Computed values

Compound; Space group; System; Method; Remark; γ_surf [J/m^2]
tetragonal Al₅CuIr₄ (110); P4/mmm, No. 123; 8.4 Å thick; r2SCAN+D3(BJ); -; 2.37
trigonal La₂Pd₆Zn (101̄1); P3̄m1, No. 164; 7.6 Å thick; rev-vdW-DF2; doubtful: it includes the strain energy of another functional's geometry; 1.45